PBEsol run on Hf3 In2 Ir6 Mg1 (No. 71) finished: theoretical VBM–CBM gap = 0.00 eV
LAK run on Nb3AlC (Pm-3m) finished: theoretical VBM–CBM gap = 0.00 eV